Computed values

| Compound | Symmetry | Case | Method | Remark | Result | lab value |
|---|---|---|---|---|---|---|
| InGaO2 | - | two-dimensional structure | GGA-PBE | - | mean in-plane Young's modulus of the sheet 90.29 N/m | - |
| L10 FePt | P4/mmm | - | PET-OMat-S (machine-learned potential) | - | energy relative to the CsCl type structure -172.6 meV/atom | - |
| Zn2GeP2I2 | C2 | - | GGA-PBE | - | lattice constant a 7.871 Å; lattice constant b 11.99 Å; lattice constant c 5.634 Å; density 4.340 g/cm³; mean distance to the nearest neighbour 2.444 Å; β of the conventional cell 131.6 ° | - |
| SiGe | R-3m | biaxially strained by +0.5% in the (0001) plane | PBE0@PBE | - | calculated band gap 1.52 eV | Si0.5Ge0.5 (alloy, amorphous): optical gap 1.45 eV (film, hydrogenated a-Si,Ge:H, about 50 at.% Ge, glow discharge, Tauc plot) |
| ZrTiGe2Si2 | F222 | - | PW91 | doubtful: it includes the strain energy of another functional's geometry | energy of formation -0.45 eV per atom | - |
| ZrNiSi2 | Pmn2_1 | - | MACE-MPA-0 (machine-learned potential) | - | bulk modulus 149 GPa | - |
| BaCaTa2O6 | P4/mmm | at 10 GPa | LAK | - | density of states within about 0.2 eV of the Fermi level 0.235 states/eV per atom | - |
| Ge3Si5 | Pmm2 | biaxially strained by +1% in the (001) plane | r2SCAN meta-GGA | - | energy relative to the unstrained cell 2.184 meV/atom; mean in-plane stress, positive in tension 1.649 GPa | - |
| Sn2GeC2 | Imm2 | - | PET-OMAD-S (machine-learned potential) | - | energy of formation 0.71 eV per atom | - |
| In2GaP3 | Imm2 | ε_[001] = -0.8%, uniaxial | PET-OMat-S (machine-learned potential) | - | energy relative to the unstrained cell 0.317 meV/atom; uniaxial stress, positive in tension -0.506 GPa | - |
| Sb2Te3 | - | two-dimensional structure, strained -3% along both in-plane axes | DFT-LDA | - | ionization potential 4.77 eV | - |
| Ba10InAl10Sb | Pmm2 | - | r2SCAN+SOC | - | density of states within about 0.4 eV of the Fermi level 0.452 states/eV per atom | - |
| Al2Cu | P-3m1 | biaxially strained by +2% in the (0001) plane | GGA-PBEsol | - | density of states within about 0.2 eV of the Fermi level 0.238 states/eV per atom; mean in-plane stress, positive in tension 3.654 GPa | - |
| GaB5P3As3 | P3m1 | ε_[0001] = +1%, uniaxial | r2SCAN meta-GGA | - | density of states within about 0.4 eV of the Fermi level 0.158 states/eV per atom | - |
| HfSi2O6 | C222 | - | revPBE | - | calculated smallest direct gap 5.505 eV | - |
| LiMg2 | P63/mmc | -1% uniaxial strain along [0001] | GGA-PBE | - | calculated band gap 0.00 eV | - |